{"compound": "O penetration into Ru(10-10)", "system": "most weakly bound O adatom at a coverage of 4.3 atoms/nm² (3 per cell), the rest remaining adsorbed, from its most stable surface site to its most stable subsurface site within 2.15 Å of the surface", "method": "RPBE + harmonic transition-state theory on rescaled rev-vdW-DF2 geometries and vibrations", "remark": "not checked against measurements; rough, as the saddle is mainly a motion of other atoms; the saddle leads to a state with another adatom moved", "lg(k/s⁻¹) at 200 °C": -23.2, "lg(k/s⁻¹) at 300 °C": -16.8, "lg(k/s⁻¹) at 400 °C": -12.3}
{"compound": "aqueous silicon–hydrogen bond oxidation in the SiH(SiH3)2–H cluster model of Si with H2O2 as the oxidizer", "system": "stepwise oxidation mechanism, 2 additional explicit waters, etchant concentration 1 mol/L", "method": "ωB97M-V/C-PCM//B3LYP-D4", "remark": "this method missed its lab check; the change with temperature is unreliable", "log10 of the pseudo-first-order Eyring rate constant per bond in s⁻¹ at 80 °C and 1 mol/L etchant": -9.9}
{"compound": "trisilylamine adsorbed on fluorinated anatase TiO2(101), with 5.2 terminal F and 5.2 bridging F per nm²", "system": "coverage 0.86 per nm², intact", "method": "RPBE-D3//r2SCAN+rVV10", "remark": "not checked against measurements; the gap nearly closes, so it's sensitive to the cell and method; at best metastable, as a reacted form is lower in r2SCAN+rVV10", "electronic adsorption energy ΔE_ads, exothermic negative [eV]": -0.43}
{"compound": "the reaction Cu(P(CH3)3)(Cp)* → Cu(P(CH3)3)* + (Cp)* on Al-terminated θ-CuAl2(001) precovered with 2.7 CH3CH(CH2)CH3 per nm²", "system": "1.83 nm² cell", "method": "harmonic transition-state theory on RPBE//rev-vdW-DF2", "remark": "the saddle has no imaginary mode on a rigid slab; the surface itself rearranges; the layer rearranges into a higher form than its reference, and a lower one may exist; the search may have missed a lower arrangement of the layer; may be too fast, as any rise to the separated fragments isn't counted", "log₁₀ of the reaction probability per gas-surface collision at 300 °C, without blocking by the layer": -18.2}
{"compound": "single Hf atom adsorbed at the B step edge (triangular microfacet) of Al(111)", "method": "RPBE", "remark": "the same calculation in r2SCAN+rVV10 missed its lab check on metal adatoms; the adatom is metastable, as it's lower once it enters or rearranges the surface", "energy change on adsorbing a free atom at the step's foot (negative if bound) [eV]": -4.776}
{"compound": "pristine Ir(111)", "system": "band of the antisymmetric C-H stretch of CH3 bonded to N (the highest in wavenumber of 3 such; 2 modes per cell) at the reacting site after the step Ti(NMe2)4 → Ti(NMe2)3* + NMe2*, computational cell 1.0 nm² in area", "method": "rev-vdW-DF2", "remark": "the product may have lower forms", "average length of the bonds undergoing the stretching vibration [Å]": 1.097}
{"compound": "bare Ta(110) surface", "system": "surface Ta atom (bonded to 10 Ta, and to F of the adsorbate; 0.1 Å above the adsorbate-free surface's top heavy atom; one of 6 alike) beside reacted WF6 (split into F4W (on Ta) and 2 × F (on Ta)), surface coverage 0.81 nm⁻²", "method": "PBEsol ΔSCF on r2SCAN+rVV10 geometries", "remark": "its lab check passed, but had no case like this; other products may be lower", "Ta 4f7/2 core-level binding energy relative to EF (calibrated against one experimental peak) [eV]": 22.17, "Ta 4f7/2 core-level shift with respect to the substrate line [eV]": 0.61}
{"compound": "pre-reaction complex of the gas-phase protolysis SiF(OH)3 + H2O → Si(OH)4 + HF", "system": "in the singlet electronic state", "method": "ωB97M-V//ωB97X-D3(BJ)", "remark": "not checked against measurements", "enthalpy minus the summed enthalpies of the isolated reactants, all at 298 K [kJ/mol]": -30.1}
{"compound": "wurtzite GaN", "space_group": "P63mc", "system": "interstitial Mo, in the lowest form on its migration path", "method": "HSE06 hybrid DFT", "remark": "a rival form or path lies close; not checked against measurements", "V_rel (q = +2, EF = VBM) [Å3]": 17.7, "charge-state +2 relaxation volume, Fermi level pinned to the conduction band edge [Å3]": 29.9}
{"compound": "α-cristobalite SiO2(101) with 4.9 single silanols per nm²", "system": "reaction O-Sb(OEt)2* + H2O + H2O → O-Sb(OH)(OEt)* + EtOH + H2O (co-reactant's ligand exchange; following O-H* + Sb(OEt)3 → O-Sb(OEt)2* + EtOH; the grafted Sb is bonded to one O of the surface), 1.63 nm² cell", "method": "HSE06-D3(BJ)//r2SCAN+rVV10", "remark": "r2SCAN+rVV10 missed its lab check on barriers", "activation energy from the adsorbed state [eV]": 0.94, "apparent activation energy (TS relative to the separated reactants) [eV]": -0.37, "reverse activation barrier measured from the adsorbed final state [eV]": 0.13, "overall barrier height, largest energy difference between any state and a later, higher one, counting desorption [eV]": 1.59}
{"compound": "OH/H-terminated AlN(10-10) (one OH on each top-layer Al, one H on each top-layer N)", "system": "Cl atom (bonded to Zr; one of 4 alike) of intact adsorbed ZrCl4, surface coverage 1.08 nm⁻²", "method": "r2SCAN ΔSCF on r2SCAN+rVV10 geometries", "remark": "its lab check passed, but had no case like this; the surface is metastable, as it has a lower form", "BE(Cl 2p3/2) relative to E_vac of the surface prior to adsorption (single-line experimental calibration) [eV]": 203.19}
{"compound": "interstitial H in amorphous In-Ge-O with an In/Ge atomic ratio of 5/1", "system": "Δμ = 0 relative to ½H2, EF = CBM, sample 3 with 155 atoms", "method": "HSE06 (relaxed in HSE06)", "remark": "a learned potential made the glass; not checked against measurements", "defect formation energy at the lowest-energy site, q = +1 [eV]": -1.18, "energy of formation at the most favourable site (charge -1, only the hydride included at -1) [eV]": 0.96, "most-stable-site formation energy (charge -1, OH plus two adjacent trapped electrons) [eV]": 0.15}
{"compound": "amorphous In-Zn oxide (In:Zn = 2:1)", "system": "In atom (bonded to 5 O; 2.71 Å from the defect) at interstitial H (charge -1; as H on metal; nearest metals Zn at 1.6 Å, Zn at 2.4 Å, In at 2.7 Å, In at 3.3 Å and In at 3.4 Å)", "method": "HSE06 on r2SCAN geometries", "remark": "such values missed their lab check, which had only other elements; a learned potential made the glass; usually not the lowest form at this charge; the sign means little, as η is near 1", "¹¹⁵In C_Q [MHz]": 233}
{"compound": "aqueous conversion of [Pb(C4H5O6)(H2O)4]⁺ (roughly square pyramidal, singlet, ligand bound by 1 carboxyl O, protonated at alcohol O ×2 and carboxyl O) to [Pb(C4H5O6)(H2O)3]⁺ (seesaw, singlet, ligand bound by 1 carboxyl O, protonated at alcohol O ×2 and carboxyl O)", "system": "balanced by liquid water; ligand, in any protonation state: L-tartrate", "method": "ωB97M-V/SMD//B3LYP-D4 with no outer waters", "remark": "not checked against measurements", "standard ΔG at 25 °C [kJ/mol]": 2.0}
{"compound": "interstitial H in amorphous In-Ta-O with an In/Ta atomic ratio of 5/1", "system": "-1 charge state, OH with O bonded to In×3 (2.13/2.22/2.36 Å), d(H···O) = 1.58 Å to the next O", "method": "r2SCAN meta-GGA", "remark": "a learned potential made the glass; this method's wavenumbers just missed their lab check", "ν_O-H (harmonic) [cm-1]": 3060, "O–H bond length [Å]": 0.995, "net atomic charge of H from Bader analysis [e]": 0.62}
{"compound": "gaseous Sb(CF3)", "system": "name: (trifluoromethyl)antimony", "method": "binary-encounter-Bethe (BEB) theory on G0W0 levels//ωB97X-D3(BJ)", "remark": "not checked against measurements", "electron collisional ionisation rate coefficient in a Maxwellian plasma with kT_e = 2 eV [m³/s]": 3.3e-16, "electron collisional ionisation rate coefficient in a Maxwellian plasma with kT_e = 3 eV [m³/s]": 2.2e-15, "electron collisional ionisation rate coefficient in a Maxwellian plasma with kT_e = 5 eV [m³/s]": 1.3e-14, "electron collisional ionisation rate coefficient in a Maxwellian plasma with kT_e = 10 eV [m³/s]": 6.2e-14}